DFT results

crystal, space group, case, functional, result
Dy4As3S, I4/mmm, -, RPBE, ΔE_N (RPBE) 0.77 eV
(100) monoclinic Y5Si4 surface, P21/c, -, RPBE, ΔE_N (RPBE) -0.94 eV
(001) tetragonal MgMnGe surface, P4/nmm, -, RPBE, ΔE_N (RPBE) 0.94 eV
(101) orthorhombic LuCoSn surface, Pnma, -, RPBE, ΔE_N (RPBE) -0.79 eV
YMn2Ge2, I4/mmm, "(103) surface, slab: large", RPBE, ΔE_N (RPBE) 0.06 eV; ΔE_O (RPBE) -0.73 eV; RPBE adsorption energy difference E_ads(N) − E_ads(O) 0.794 eV
Nb5Mo, C2/m, (010) surface, RPBE, ΔE_N (RPBE) -2.28 eV
(110) cubic ZrAuZn2 surface, Fm-3m, -, RPBE, ΔE_N (RPBE) -2.07 eV
Mn2Co3Ga, Immm, (001) surface, RPBE, ΔE_N (RPBE) -1.15 eV
(010) orthorhombic YScZn surface, Pnma, -, RPBE, ΔE_N (RPBE) -2.77 eV
CaCe2P3, P-3m1, (10-12) surface, RPBE, ΔE_N (RPBE) 0.10 eV
Y2CuSi3, Fmmm, (111) surface, RPBE, ΔE_N (RPBE) -0.79 eV
(100) antiperovskite Fe3CuN surface, -, -, RPBE, ΔE_N (RPBE) -0.49 eV; RPBE adsorption energy difference E_ads(H) − E_ads(N) -0.166 eV
(201) tetragonal Nb4O5 surface, P42/nmc, -, RPBE, ΔE_N (RPBE) -2.84 eV
(101) orthorhombic YNiSi surface, Pnma, -, RPBE, ΔE_N (RPBE) -0.80 eV
CrFeAs4, P2/m, (011) surface, RPBE, ΔE_N (RPBE) 0.75 eV
(100) orthorhombic TiCoNi2 surface, Amm2, -, RPBE, ΔE_N (RPBE) -0.48 eV
(110) tetragonal WMoSi4 surface, P4/mmm, -, RPBE, ΔE_N (RPBE) -0.98 eV
(10-14) rhombohedral Sc2SbTe surface, R-3m, -, RPBE, ΔE_N (RPBE) 0.12 eV
(211) cubic Hf4Co7Ge6 surface, Im-3m, -, RPBE, ΔE_N (RPBE) -1.18 eV
Ta3GeC, Cmcm, (130) surface, RPBE, ΔE_N (RPBE) -1.54 eV
(001) orthorhombic La4Ni3Au surface, Pmm2, -, RPBE, ΔE_N (RPBE) -0.98 eV
(10-12) hexagonal LaAuGe surface, P63mc, -, RPBE, ΔE_N (RPBE) -0.41 eV
Co4Ga3Ge, Im-3m, (110) surface, RPBE, ΔE_N (RPBE) 0.58 eV
(10-14) rhombohedral Y2AsS surface, R-3m, -, RPBE, ΔE_N (RPBE) 0.83 eV